Simulation summary

Calculations on MgSiO₃ post-perovskite (Cmcm) with HSE yield an a-axis lattice constant of 2.679 angstrom, a b lattice parameter of 9.081 angstrom, a unit-cell parameter c of 6.642 angstrom, a crystal density of 4.127 g cm⁻³, a ⟨d_NN⟩ of 1.840 angstrom and a mean bond length at the Si site for 6-fold coordination of 1.795 angstrom. Measurements on MgSiO3 (orthoenstatite, Pbca) find a density of 3.209 g/cm³. Calculations on the (100) surface plane of calcium yttrium arsenide CaY₂As₂ (P4/mbm) (7.8 Å film) with r²SCAN yield a ⟨d_NN⟩ of 2.800 angstrom, a vertical distance between the film's topmost and bottommost nuclei of 6.111 angstrom and a shortest interatomic distance of 2.775 angstrom.